Sr3PbO4 in Pm-3m
functional: DFT (r2SCAN)
cell volume per atom: 17 Å³ per atom

barium iridium arsenide (BaIrAs2) in Cmcm, (001)-oriented surface, film 11.3 angstroms in thickness
functional: hybrid DFT (HSE06)
theoretical bandgap energy: 0.0 eV

intermetallic Sc3RuGa2Al3 in P-62m, (10-10)-oriented surface, film 5.7 angstroms in thickness
functional: DFT (r2SCAN)
theoretical bandgap energy: 0.0 eV

intermetallic Mn3Co in P63/mmc, (0001)-oriented surface, film 5.8 angstroms in thickness
functional: DFT-PBEsol
remark: doubtful
net spin moment: 0.3 μ_B/atom